DFT results

Calculations on the reaction RuOF4(g) + 2 NH3(g) → Ru(s) + N2(g) + H2O(g) + 4 HF(g) with optB88-vdW//rev-vdW-DF2 (remark: this method missed its lab check, putting depositions too far uphill) yield an electronic reaction energy ΔE_r of -2.82 eV, a Δ_rG at 200 °C, p_i = 1 bar for every gas of -4.94 eV, a Δ_rG at 300 °C, p_i = 1 bar for every gas of -5.34 eV and a Δ_rG at 400 °C, p_i = 1 bar for every gas of -5.75 eV.
With optB88-vdW//rev-vdW-DF2, we obtain for Mo(s) growth from the gas-phase reactants Mo(CO)6 + 2 O3 with 6 CO2 as the gaseous by-product (remark: this method missed its lab check, putting depositions too far uphill) an electronic reaction energy ΔE_r of -16.53 eV, a Δ_rG at 200 °C, p_i = 1 bar for every gas of -17.91 eV, a Δ_rG at 300 °C, p_i = 1 bar for every gas of -18.23 eV and a Δ_rG at 400 °C, p_i = 1 bar for every gas of -18.53 eV.
With RPBE//rev-vdW-DF2, we obtain for the reaction Rh(C2H4)2Cp(g) + 18 H2O(g) → Rh(s) + 9 CO2(g) + 49/2 H2(g) (remark: this method missed its lab check, putting depositions too far uphill) an electronic reaction energy ΔE_r of 6.81 eV, a Δ_rG at 200 °C, p_i = 1 bar for every gas of -4.70 eV, a Δ_rG at 300 °C, p_i = 1 bar for every gas of -6.21 eV and a Δ_rG at 400 °C, p_i = 1 bar for every gas of -7.79 eV.